crystal; space group; theory; energy of formation [eV/atom]; measured
triclinic Mn3PaO6 (manganese protactinium oxide); P1, #1; HSE06; -2.51; -
L12 Ni3Si; -; r²SCAN; -0.43; formation enthalpy = -35.5 kcal/mol, or -0.385 eV/atom (298 K)
Ta4N5; I4/m; r²SCAN; -1.27; -
cubic MnB4 (manganese boride); Im-3m, #229; r²SCAN; 0.56; -
tetragonal CrHfF6 (chromium hafnium fluoride); I4/mmm, #139; r2SCAN+U; -3.54; -
monoclinic SrWN3 (strontium tungsten nitride); C2/m, #12; r²SCAN; -0.66; -
Ni5Ir; C2/m; r²SCAN; 0.01; -
tetragonal intermetallic NbAu8; I4/mmm, #139; r²SCAN; 0.02; -